r²SCAN's bands fitted to HSE06's (with spin-orbit coupling) run on ZnBe4S5 (space group P21) finished: E_CBM − E_VBM of the bands used (HSE06+SOC) = 4.76 eV